Within DFT-PBEsol, a two-dimensional SiSe monolayer with the SnS-type lattice (structural relaxation initialized in a polar state) (remark: not checked against measurements; another form is lower than the polar one) is found to have an energy of the valence band top measured from the vacuum level above of -3.895 eV and a CBM energy referenced to the top-surface vacuum level of -3.549 eV.
Within DFT (LDA), a two-layer HfSSe on HfSe2 heterostructure in the AbC AcB stacking, with Se-Hf-S sequence from the bottom in the top layer (registry given bottom first, anions in caps, strained to a shared lattice constant a) (remark: not checked against measurements; rough, as the gap is nearly or fully closed) is found to have an energy of the valence band top measured from the vacuum level above of -5.327 eV and a CBM energy referenced to the top-surface vacuum level of -5.242 eV.
a ZrSSe (Se-Zr-S from the bottom) on ZrSe2 bilayer in AbC BcA stacking (registry given bottom first, anions in caps, strained to a shared lattice constant a) was studied in optB86b-vdW (remark: not checked against measurements), where its energy of the valence band top measured from the vacuum level above equals -5.584 eV and its CBM energy referenced to the top-surface vacuum level equals -5.358 eV.
Within r2SCAN+rVV10, an antiparallel bilayer of CdCl2 on GaSe in AbbA CbA stacking (sites lettered from the bottom, anions in capitals, strained to a common lattice) (remark: not checked against measurements) is found to have an energy of the top of the valence band measured from the vacuum level on the upper side, at 0.21 of the distance from Γ to K of -5.951 eV, a layer 1 contribution to the VBM (layers counted from the bottom) of 97 %, a layer 2 contribution to the VBM (layers counted from the bottom) of 3 %, an E_CBM(Γ) − E_vac (top side) of -3.756 eV, a layer-resolved CBM weight (layer 1, numbered bottom to top) of 53 % and a layer-resolved CBM weight (layer 2, numbered bottom to top) of 47 %.
a bilayer of BiTeCl (Cl-Bi-Te from the bottom) on BiTeCl (Te-Bi-Cl from the bottom) in AbC AcB stacking (stacking listed bottom to top, anions in uppercase) was studied in DFT (LDA) (remark: not checked against measurements), where its energy of the valence band top measured from the vacuum level above equals -6.027 eV and its CBM energy referenced to the top-surface vacuum level equals -4.349 eV.
Within HSE06 on r2SCAN+rVV10 geometries, a bilayer of GaSe-type GaInSe2 (Se-Ga-In-Se from the bottom) on SnSe2 in AbC AccA stacking (registry given bottom first, anions in caps, strained to a shared lattice constant a) (remark: not checked against measurements) is found to have an energy of the top of the valence band measured from the vacuum level on the upper side, at 0.25 of the distance from Γ to K of -6.483 eV, a layer 1 contribution to the VBM (layers counted from the bottom) of 15 %, a layer 2 contribution to the VBM (layers counted from the bottom) of 85 %, a conduction band minimum at M relative to the top vacuum level of -5.331 eV, a layer-resolved CBM weight (layer 1, numbered bottom to top) of 97 % and a layer-resolved CBM weight (layer 2, numbered bottom to top) of 3 %.
Within DFT (LDA), a bilayer of SnSSe (S-Sn-Se from the bottom) in AbC BaC stacking (stacking listed bottom to top, anions in uppercase) (remark: not checked against measurements) is found to have an energy of the valence band top measured from the vacuum level above of -6.016 eV and a CBM energy referenced to the top-surface vacuum level of -5.296 eV.
a parallel bilayer of CdBr2 in AbC AbC stacking (sites lettered from the bottom, anions in capitals) was studied in HSE06 on r2SCAN+rVV10 geometries (remark: not checked against measurements), where its VB edge position at Γ relative to E_vac on the upper side equals -7.985 eV, its layer 1 contribution to the VBM (layers counted from the bottom) equals 50 %, its layer 2 contribution to the VBM (layers counted from the bottom) equals 50 %, its E_CBM(Γ) − E_vac (top side) equals -3.679 eV, its layer-resolved CBM weight (layer 1, numbered bottom to top) equals 50 % and its layer-resolved CBM weight (layer 2, numbered bottom to top) equals 50 %.
a two-dimensional HfOI2 monolayer with the NbOI2-type lattice (structural relaxation initialized in a polar state) was studied in HSE06 on r2SCAN+rVV10 geometries (remark: not checked against measurements; it has no polar well), where its VB edge position at Γ relative to E_vac on the upper side equals -6.262 eV and its E_CBM(Γ) − E_vac (top side) equals -4.116 eV.
Within r2SCAN+rVV10, the Al2Te3/Al2Te3 bilayer with α-In2Se3-type layers, sixfold sides facing each other and stacking sequence AbBcA BaCcB (stacking listed bottom to top, anions in uppercase) (remark: not checked against measurements) is found to have an E_v relative to the top-surface vacuum level (maximum at k = 0.30 × ΓM from Γ) of -4.373 eV, a layer 1 contribution to the VBM (layers counted from the bottom) of 68 %, a layer 2 contribution to the VBM (layers counted from the bottom) of 32 %, a conduction-band minimum E_CBM at fractional position 0.91 along Γ→M, with the vacuum level above set to zero of -3.312 eV, a layer-resolved CBM weight (layer 1, numbered bottom to top) of 29 % and a layer-resolved CBM weight (layer 2, numbered bottom to top) of 71 %.
Within HSE06 on r2SCAN+rVV10 geometries, a bilayer of H-WSTe (S-W-Te from the bottom) in AbA BcB stacking (stacking listed bottom to top, anions in uppercase) (remark: not checked against measurements) is found to have a VB edge position at Γ relative to E_vac on the upper side of -3.272 eV, a layer 1 contribution to the VBM (layers counted from the bottom) of 97 %, a layer 2 contribution to the VBM (layers counted from the bottom) of 3 %, an E_CBM(K) − E_vac (top side) of -2.912 eV, a layer-resolved CBM weight (layer 1, numbered bottom to top) of 0.00 % and a layer-resolved CBM weight (layer 2, numbered bottom to top) of 100 %.
a bilayer of HfSSe (Se-Hf-S from the bottom) on HfSSe (S-Hf-Se from the bottom) in AbC AcB stacking (stacking listed bottom to top, anions in uppercase) was studied in rev-vdW-DF2 with spin-orbit coupling (remark: not checked against measurements), where its VB edge position at Γ relative to E_vac on the upper side equals -5.679 eV, its layer 1 contribution to the VBM (layers counted from the bottom) equals 77 %, its layer 2 contribution to the VBM (layers counted from the bottom) equals 23 %, its conduction band minimum at M relative to the top vacuum level equals -5.199 eV, its layer-resolved CBM weight (layer 1, numbered bottom to top) equals 2 % and its layer-resolved CBM weight (layer 2, numbered bottom to top) equals 98 %.
a bilayer of GaSe-type GaInSe2 (Se-Ga-In-Se from the bottom) on ZrSe2 in AbC AccA stacking (registry given bottom first, anions in caps, strained to a shared lattice constant a) was studied in DFT (LDA) (remark: not checked against measurements), where its energy of the valence band top measured from the vacuum level above equals -6.021 eV and its CBM energy referenced to the top-surface vacuum level equals -5.591 eV.
6-layer WS2 with AbA BcB CaC AbA CaC BcB stacking (stacking listed bottom to top, anions in uppercase) was studied in rev-vdW-DF2 (remark: not checked against measurements), where its energy of the valence band top measured from the vacuum level above equals -5.269 eV and its CBM energy referenced to the top-surface vacuum level equals -4.241 eV.
Within r2SCAN+rVV10, a SnSSe (Se-Sn-S from the bottom) on SnSe2 bilayer in AbC BcA stacking (registry given bottom first, anions in caps, strained to a shared lattice constant a) (remark: not checked against measurements) is found to have an E_v relative to the top-surface vacuum level (maximum at k = 0.24 × ΓM from Γ) of -6.531 eV, a layer 1 contribution to the VBM (layers counted from the bottom) of 97 %, a layer 2 contribution to the VBM (layers counted from the bottom) of 3 %, a conduction band minimum at M relative to the top vacuum level of -5.673 eV, a layer-resolved CBM weight (layer 1, numbered bottom to top) of 56 % and a layer-resolved CBM weight (layer 2, numbered bottom to top) of 44 %.
Within rev-vdW-DF2 with spin-orbit coupling, an antiparallel bilayer of CdI2-type ZnBr2 in AbC AcB stacking (sites lettered from the bottom, anions in capitals) (remark: not checked against measurements) is found to have a VB edge position at Γ relative to E_vac on the upper side of -6.973 eV, a layer 1 contribution to the VBM (layers counted from the bottom) of 57 %, a layer 2 contribution to the VBM (layers counted from the bottom) of 43 %, an E_CBM(Γ) − E_vac (top side) of -3.884 eV, a layer-resolved CBM weight (layer 1, numbered bottom to top) of 50 % and a layer-resolved CBM weight (layer 2, numbered bottom to top) of 50 %.
Within rev-vdW-DF2 with spin-orbit coupling, a stack of two identically oriented CdI2 monolayers arranged as AbC AbC (stacking listed bottom to top, anions in uppercase) (remark: not checked against measurements) is found to have a VB edge position at Γ relative to E_vac on the upper side of -6.058 eV, a layer 1 contribution to the VBM (layers counted from the bottom) of 50 %, a layer 2 contribution to the VBM (layers counted from the bottom) of 50 %, a conduction band minimum at M relative to the top vacuum level of -4.125 eV, a layer-resolved CBM weight (layer 1, numbered bottom to top) of 50 % and a layer-resolved CBM weight (layer 2, numbered bottom to top) of 50 %.
Within DFT (LDA), a bilayer of BP on WSSe in AbA Ca stacking (sites lettered from the bottom, anions upper case, WSSe as Se-W-S from the bottom) (registry given bottom first, anions in caps, strained to a shared lattice constant a) (remark: not checked against measurements) is found to have an energy of the valence band top measured from the vacuum level above of -5.347 eV and a CBM energy referenced to the top-surface vacuum level of -4.494 eV.
Within optB86b-vdW, an AbbA CbbC bilayer of GaSe-type In2SSe with an Se/Se interface, atomic planes S-In-In-Se-Se-In-In-S from the bottom (stacking listed bottom to top, anions in uppercase) (remark: not checked against measurements) is found to have an energy of the valence band top measured from the vacuum level above of -6.122 eV and a CBM energy referenced to the top-surface vacuum level of -5.006 eV.
the AbC AbC-stacked ZrSSe/HfSe2 heterobilayer with ZrSSe on top, ordered Se-Zr-S from the bottom (registry given bottom first, anions in caps, strained to a shared lattice constant a) was studied in HSE06 on r2SCAN+rVV10 geometries (remark: not checked against measurements), where its VB edge position at Γ relative to E_vac on the upper side equals -6.047 eV, its layer 1 contribution to the VBM (layers counted from the bottom) equals 99 %, its layer 2 contribution to the VBM (layers counted from the bottom) equals 1 %, its conduction band minimum at M relative to the top vacuum level equals -4.960 eV, its layer-resolved CBM weight (layer 1, numbered bottom to top) equals 5 % and its layer-resolved CBM weight (layer 2, numbered bottom to top) equals 95 %.
a bilayer of ZrSSe (S-Zr-Se from the bottom) in AbC AbC stacking (stacking listed bottom to top, anions in uppercase) was studied in optB86b-vdW (remark: not checked against measurements), where its energy of the valence band top measured from the vacuum level above equals -5.953 eV and its CBM energy referenced to the top-surface vacuum level equals -5.392 eV.
Within optB86b-vdW, the AbC BaC structure of the antiparallel (AP) bilayer with CdCl2 above SnSe2 (registry given bottom first, anions in caps, strained to a shared lattice constant a) (remark: not checked against measurements) is found to have an energy of the valence band top measured from the vacuum level above of -6.036 eV and a CBM energy referenced to the top-surface vacuum level of -5.340 eV.
Within DFT-r2SCAN, monolayer AgLaP2Se6 with a CuInP2S6-type structure (P down, relaxed from a polar starting geometry) (remark: not checked against measurements) is found to have an energy of the valence band top measured from the vacuum level above of -6.177 eV and a CBM energy referenced to the top-surface vacuum level of -4.019 eV.
Within HSE06 on r2SCAN+rVV10 geometries, a stack of 6 WSe2 monolayers in AbA BcB CaC BcB CaC BcB order (stacking listed bottom to top, anions in uppercase) (remark: not checked against measurements) is found to have a VB edge position at Γ relative to E_vac on the upper side of -5.204 eV, a layer 1 contribution to the VBM (layers counted from the bottom) of 2 %, a layer 2 contribution to the VBM (layers counted from the bottom) of 14 %, a layer 3 contribution to the VBM (layers counted from the bottom) of 31 %, a layer 4 contribution to the VBM (layers counted from the bottom) of 30 % and a layer 5 contribution to the VBM (layers counted from the bottom) of 20 %.